DFT results

With PBEsol, we obtain for Si5C3Ge2 [Imm2, orthorhombic] (+1% biaxial strain in the (001) plane) a N(E) within ~0.2 eV of E_F of 0.153 states/eV per atom, a strain energy of 1.732 meV/atom and an avg. in-plane stress (+ = tension) of 2.258 GPa.

With PBE, we obtain for B2 PdCu (at 12 GPa) (remark: doubtful) a N(E) within ~0.2 eV of E_F of 0.695 states/eV per atom.

Calculations on Cd2AsBr [P-6m2, hexagonal] (on the lattice of Cd2AsI) with rev-vdW-DF2 yield a N(E) within ~0.2 eV of E_F of 0.280 states/eV per atom and an average band velocity magnitude at E_F of 4.072 10⁵ m/s.

With PBE, we obtain for Ca3GeAs [Pm-3m, cubic] a N(E) within ~0.2 eV of E_F of 0.937 states/eV per atom, a Hill-averaged shear modulus G_H of 18.85 GPa, a modulus of elasticity (Hill average) of 47.36 GPa, a C11 of 78.32 GPa, a C12 of 9.33 GPa and a C44 of 12.28 GPa.

Calculations on PtCoOSe [R3m, rhombohedral] with PW91 (remark: doubtful) yield a N(E) within ~0.2 eV of E_F of 0.490 states/eV per atom.

With r²SCAN, we obtain for TiWN [Cm, monoclinic] (-0.75% biaxial strain in the (001) plane) a N(E) within ~0.2 eV of E_F of 0.333 states/eV per atom, a strain energy of 2.051 meV/atom and an avg. in-plane stress (+ = tension) of -3.675 GPa.

With PBEsol, we obtain for B2 TiPt [Pm-3m] a N(E) within ~0.2 eV of E_F of 1.385 states/eV per atom and an average band velocity magnitude at E_F of 4.000 10⁵ m/s.

With WC, we obtain for InAlNSb [R3m] a N(E) within ~0.2 eV of E_F of 0.248 states/eV per atom.